{"compound": "amorphous In2O3", "system": "O atom (neighbours In at 2.20 Å (which has 6 O), In at 2.21 Å (6 O), In at 2.23 Å (6 O), In at 2.31 Å (6 O)), defect-free, quenched sample 6, 1 eV broadening, energy scale calibrated to ZnO's measured peak", "method": "LAK with a full core hole on r2SCAN geometries", "remark": "such values missed their lab check; a learned potential made the glass", "rising-edge energy at 0.25 Mb in the O K-edge absorption spectrum [eV]": 531.36, "center of gravity of the O K-edge absorption from 528 to 548 eV [eV]": 538.14, "O K-edge XAS peak position (1st of 3 peaks) [eV]": 533.8, "E_peak (O K-edge XAS, 2nd of 3 peaks) [eV]": 537.5, "O K-edge absorption peak energy (3rd of 3 peaks) [eV]": 544.7}
{"compound": "amorphous oxide with a metal composition of In:Ga:Zn = 3:2:1", "system": "O atom (neighbours Ga at 1.86 Å (which has 4 O), Ga at 1.93 Å (5 O), In at 2.28 Å (6 O), In at 2.37 Å (6 O)), defect-free quenched configuration #8, spectral broadening 1 eV, measured ZnO peak used as the energy calibration standard", "method": "r2SCAN with half a core hole", "remark": "such values missed their lab check; a learned potential made the glass", "rising-edge energy at 0.25 Mb in the O K-edge absorption spectrum [eV]": 532.74, "center of gravity of the O K-edge absorption from 528 to 548 eV [eV]": 538.92, "O K-edge XAS peak position (1st of 3 peaks) [eV]": 534.6, "E_peak (O K-edge XAS, 2nd of 3 peaks) [eV]": 536.1, "O K-edge absorption peak energy (3rd of 3 peaks) [eV]": 537.8}
{"compound": "amorphous In-Zn oxide (In:Zn = 5:1)", "system": "O atom (neighbours Zn at 2.04 Å (which has 4 O), In at 2.07 Å (5 O), In at 2.16 Å (6 O), In at 2.52 Å (6 O); 2.38 Å from the defect) at an O vacancy (charge +2; the missing O was bonded to 4 In; nearest metals In at 2.4 Å, In at 2.4 Å, In at 2.5 Å, In at 2.6 Å and Zn at 3.7 Å), 1 eV broadening, energy scale calibrated to ZnO's measured peak", "method": "r2SCAN with half a core hole", "remark": "such values missed their lab check; a learned potential made the glass", "rising-edge energy at 0.25 Mb in the O K-edge absorption spectrum [eV]": 530.79, "center of gravity of the O K-edge absorption from 528 to 548 eV [eV]": 538.42, "O K-edge XAS peak position (1st of 4 peaks) [eV]": 533.1, "E_peak (O K-edge XAS, 2nd of 4 peaks) [eV]": 535.6, "O K-edge absorption peak energy (3rd of 4 peaks) [eV]": 537.1, "oxygen K-edge absorption peak energy (4th of 4 peaks) [eV]": 541.0}
{"compound": "amorphous In-Zn mixed oxide with a molar In-to-Zn ratio of 1:1", "system": "O atom (neighbours In at 2.03 Å (which has 4 O), In at 2.23 Å (5 O), In at 2.30 Å (6 O), In at 2.32 Å (6 O)), defect-free quenched configuration #6, spectral broadening 1 eV, measured ZnO peak used as the energy calibration standard", "method": "LAK with a full core hole on r2SCAN geometries", "remark": "such values missed their lab check; a learned potential made the glass", "rising-edge energy at 0.25 Mb in the O K-edge absorption spectrum [eV]": 530.31, "center of gravity of the O K-edge absorption from 528 to 548 eV [eV]": 538.29, "O K-edge XAS peak position (1st of 4 peaks) [eV]": 534.4, "E_peak (O K-edge XAS, 2nd of 4 peaks) [eV]": 537.3, "O K-edge absorption peak energy (3rd of 4 peaks) [eV]": 540.4, "oxygen K-edge absorption peak energy (4th of 4 peaks) [eV]": 544.3}
{"compound": "amorphous In-Ga-Zn oxide (In:Ga:Zn = 4:2:3)", "system": "random O atom, defect-free", "method": "r2SCAN with half a core hole", "remark": "such values missed their lab check; a learned potential made the glass", "O K-edge absorption onset averaged over the 4 sites bonded to 2 In and 1 Zn (0.25 Mb threshold, 1 eV broadening, calibrated to the measured ZnO peak) [eV]": 531.30, "O K-edge absorption onset averaged over the 3 sites bonded to 2 In and 2 Zn (0.25 Mb threshold, 1 eV broadening, calibrated to the measured ZnO peak) [eV]": 531.50, "O K-edge absorption onset averaged over the 5 sites bonded to 3 In and 1 Zn (0.25 Mb threshold, 1 eV broadening, calibrated to the measured ZnO peak) [eV]": 531.41, "O K-edge absorption onset averaged over the 7 sites bonded to 1 In and 2 Ga (0.25 Mb threshold, 1 eV broadening, calibrated to the measured ZnO peak) [eV]": 532.40, "arithmetic mean of the oxygen K-edge onsets of the 9 sites with bonds to 1 indium, 1 gallium and 1 zinc atoms (defined at 0.25 Mb, 1 eV spectral broadening, energy axis calibrated with the measured ZnO peak) [eV]": 531.74, "center of gravity of the O K-edge absorption from 528 to 548 eV (mean of 48 sites, 1 eV broadening, energy scale calibrated to the measured ZnO peak) [eV]": 538.78}
{"compound": "amorphous Ga-Zn mixed oxide with a molar Ga-to-Zn ratio of 2:1", "system": "O atom (neighbours Ga at 1.83 Å (which has 5 O), Ga at 1.88 Å (5 O), Zn at 1.91 Å (4 O)), defect-free quenched configuration #7, spectral broadening 1 eV, measured ZnO peak used as the energy calibration standard", "method": "LAK with a full core hole on r2SCAN geometries", "remark": "such values missed their lab check; a learned potential made the glass", "rising-edge energy at 0.25 Mb in the O K-edge absorption spectrum [eV]": 532.65, "center of gravity of the O K-edge absorption from 528 to 548 eV [eV]": 539.16, "O K-edge XAS peak position (1st of 2 peaks) [eV]": 534.9, "E_peak (O K-edge XAS, 2nd of 2 peaks) [eV]": 545.9}
{"compound": "amorphous In-Zn mixed oxide with a molar In-to-Zn ratio of 2:1", "system": "O atom (neighbours In at 2.07 Å (which has 5 O), In at 2.10 Å (5 O), In at 2.13 Å (5 O); 2.63 Å from the defect) at an O vacancy (charge 0; the missing O was bonded to 3 In and 1 Zn; nearest metals In at 1.6 Å, In at 2.1 Å, In at 2.4 Å, Zn at 2.7 Å and In at 3.7 Å), spectrum broadened by 1 eV, photon energies calibrated using the experimental ZnO peak", "method": "r2SCAN with half a core hole", "remark": "such values missed their lab check; a learned potential made the glass; it may ionize in a larger cell", "rising-edge energy at 0.25 Mb in the O K-edge absorption spectrum [eV]": 531.02, "center of gravity of the O K-edge absorption from 528 to 548 eV [eV]": 538.26, "O K-edge XAS peak position (1st of 6 peaks) [eV]": 532.8, "E_peak (O K-edge XAS, 2nd of 6 peaks) [eV]": 534.7, "O K-edge absorption peak energy (3rd of 6 peaks) [eV]": 536.6, "oxygen K-edge absorption peak energy (4th of 6 peaks) [eV]": 539.9}
{"compound": "amorphous oxide with a metal composition of In:Ga:Zn = 2:1:3", "system": "O atom (neighbours Zn at 2.01 Å (which has 4 O), In at 2.19 Å (6 O), In at 2.21 Å (6 O), In at 2.23 Å (6 O)), defect-free quenched configuration #1, spectral broadening 1 eV, measured ZnO peak used as the energy calibration standard", "method": "LAK with a full core hole on r2SCAN geometries", "remark": "such values missed their lab check; a learned potential made the glass", "rising-edge energy at 0.25 Mb in the O K-edge absorption spectrum [eV]": 531.81, "center of gravity of the O K-edge absorption from 528 to 548 eV [eV]": 538.08, "O K-edge XAS peak position (1st of 3 peaks) [eV]": 533.2, "E_peak (O K-edge XAS, 2nd of 3 peaks) [eV]": 535.5, "O K-edge absorption peak energy (3rd of 3 peaks) [eV]": 538.8}
{"compound": "amorphous Ga-Zn oxide (Ga:Zn = 1:2)", "system": "O atom (neighbours Ga at 1.89 Å (which has 4 O), Ga at 1.92 Å (4 O), Zn at 2.04 Å (4 O), Zn at 2.06 Å (4 O)), defect-free, quenched sample 3, 1 eV broadening, energy scale calibrated to ZnO's measured peak", "method": "LAK with a full core hole on r2SCAN geometries", "remark": "such values missed their lab check; a learned potential made the glass", "rising-edge energy at 0.25 Mb in the O K-edge absorption spectrum [eV]": 533.09, "center of gravity of the O K-edge absorption from 528 to 548 eV [eV]": 538.65, "E_peak of the O K-edge absorption (single peak) [eV]": 536.0}
{"compound": "amorphous In-Zn oxide (In:Zn = 1:5)", "system": "O atom (neighbours Zn at 1.95 Å (which has 4 O), Zn at 1.98 Å (4 O), In at 2.13 Å (5 O), In at 2.28 Å (5 O); 2.48 Å from the defect) at an O vacancy (charge 0; the missing O was bonded to 2 In and 2 Zn; nearest metals Zn at 1.7 Å, In at 1.9 Å, In at 2.3 Å, Zn at 2.3 Å and Zn at 2.9 Å), 1 eV broadening, energy scale calibrated to ZnO's measured peak", "method": "r2SCAN with a full core hole", "remark": "such values missed their lab check; a learned potential made the glass; it may ionize in a larger cell", "rising-edge energy at 0.25 Mb in the O K-edge absorption spectrum [eV]": 531.69, "center of gravity of the O K-edge absorption from 528 to 548 eV [eV]": 538.50, "O K-edge XAS peak position (1st of 2 peaks) [eV]": 533.8, "E_peak (O K-edge XAS, 2nd of 2 peaks) [eV]": 542.3}
{"compound": "amorphous phase of InGaZnO4 (270 K/ps quench)", "system": "mean spectrum of 8 random O atoms, defect-free quenched configuration #5, spectral broadening 1 eV, measured ZnO peak used as the energy calibration standard", "method": "r2SCAN with half a core hole", "remark": "such values missed their lab check; a learned potential made the glass", "rising-edge energy at 0.25 Mb in the O K-edge absorption spectrum [eV]": 532.02, "center of gravity of the O K-edge absorption from 528 to 548 eV [eV]": 538.83, "O K-edge XAS peak position (1st of 2 peaks) [eV]": 535.8, "E_peak (O K-edge XAS, 2nd of 2 peaks) [eV]": 539.6}
{"compound": "amorphous In-Ga-Zn oxide (In:Ga:Zn = 1:4:1)", "system": "O atom (neighbours Ga at 1.94 Å (which has 4 O), Ga at 1.95 Å (4 O), Ga at 2.06 Å (5 O), Zn at 2.31 Å (5 O)), defect-free, quenched sample 1, 1 eV broadening, energy scale calibrated to ZnO's measured peak", "method": "LAK with a full core hole on r2SCAN geometries", "remark": "such values missed their lab check; a learned potential made the glass", "rising-edge energy at 0.25 Mb in the O K-edge absorption spectrum [eV]": 532.87, "center of gravity of the O K-edge absorption from 528 to 548 eV [eV]": 538.34, "E_peak of the O K-edge absorption (single peak) [eV]": 534.0}
{"compound": "amorphous oxide with a metal composition of In:Ga:Zn = 2:3:1", "system": "O atom (of a hydroxyl; neighbours Ga at 1.97 Å (which has 5 O), Ga at 1.97 Å (5 O); H at 0.974 Å; 0.97 Å from the defect) at interstitial H (charge +1; as a hydroxyl; nearest metals Ga at 2.4 Å, Ga at 2.5 Å, Ga at 2.9 Å, Ga at 2.9 Å and In at 3.4 Å), spectrum broadened by 1 eV, photon energies calibrated using the experimental ZnO peak", "method": "LAK with a full core hole on r2SCAN geometries", "remark": "such values missed their lab check; a learned potential made the glass", "rising-edge energy at 0.25 Mb in the O K-edge absorption spectrum [eV]": 533.91, "center of gravity of the O K-edge absorption from 528 to 548 eV [eV]": 539.64, "O K-edge XAS peak position (1st of 2 peaks) [eV]": 535.7, "E_peak (O K-edge XAS, 2nd of 2 peaks) [eV]": 541.6}
{"compound": "amorphous In-Ga mixed oxide with a molar In-to-Ga ratio of 1:2", "system": "O atom (neighbours Ga at 1.87 Å (which has 4 O), Ga at 1.89 Å (4 O), Ga at 1.93 Å (4 O); 1.67 Å from the defect) at an O vacancy (charge +2; the missing O was bonded to 1 In and 2 Ga; nearest metals Ga at 2.0 Å, Ga at 2.1 Å, In at 2.2 Å, Ga at 3.3 Å and Ga at 3.5 Å), spectrum broadened by 1 eV, photon energies calibrated using the experimental ZnO peak", "method": "r2SCAN with half a core hole", "remark": "such values missed their lab check; a learned potential made the glass", "rising-edge energy at 0.25 Mb in the O K-edge absorption spectrum [eV]": 533.34, "center of gravity of the O K-edge absorption from 528 to 548 eV [eV]": 539.15, "E_peak of the O K-edge absorption (single peak) [eV]": 537.2}
{"compound": "amorphous oxide with a metal composition of In:Ga:Zn = 5:1:6", "system": "O atom (neighbours Ga at 1.87 Å (which has 4 O), In at 2.13 Å (6 O), In at 2.35 Å (6 O), In at 2.43 Å (5 O)), defect-free quenched configuration #7, spectral broadening 1 eV, measured ZnO peak used as the energy calibration standard", "method": "r2SCAN with half a core hole", "remark": "such values missed their lab check; a learned potential made the glass", "rising-edge energy at 0.25 Mb in the O K-edge absorption spectrum [eV]": 531.45, "center of gravity of the O K-edge absorption from 528 to 548 eV [eV]": 538.57, "O K-edge XAS peak position (1st of 4 peaks) [eV]": 533.2, "E_peak (O K-edge XAS, 2nd of 4 peaks) [eV]": 535.3, "O K-edge absorption peak energy (3rd of 4 peaks) [eV]": 537.6, "oxygen K-edge absorption peak energy (4th of 4 peaks) [eV]": 539.5}
{"compound": "amorphous In-Ga mixed oxide with a molar In-to-Ga ratio of 1:5", "system": "O atom (neighbours Ga at 1.87 Å (which has 4 O), Ga at 1.88 Å (4 O), Ga at 1.97 Å (4 O); 1.99 Å from the defect) at an O vacancy (charge +2; the missing O was bonded to 1 In and 2 Ga; nearest metals Ga at 2.1 Å, Ga at 2.3 Å, In at 2.4 Å, Ga at 3.1 Å and Ga at 3.2 Å), spectrum broadened by 1 eV, photon energies calibrated using the experimental ZnO peak", "method": "r2SCAN with a full core hole", "remark": "such values missed their lab check; a learned potential made the glass; includes a lasting rearrangement of the glass", "rising-edge energy at 0.25 Mb in the O K-edge absorption spectrum [eV]": 532.94, "center of gravity of the O K-edge absorption from 528 to 548 eV [eV]": 539.00, "O K-edge XAS peak position (1st of 2 peaks) [eV]": 534.7, "E_peak (O K-edge XAS, 2nd of 2 peaks) [eV]": 539.6}